Computed values

* the gas-phase dissociation WCl3(OH) → WCl3 + OH: PBE0-D3(BJ)//ωB97X-D3(BJ) (remark: not checked against measurements) bond dissociation energy at 0 K 4.09 eV
* reaction SiFCl₂(g) → SiFCl(g) + Cl(g): B2GP-PLYP-D3(BJ)//ωB97X-D3(BJ) (remark: not checked against measurements) bond dissociation energy at 0 K 2.75 eV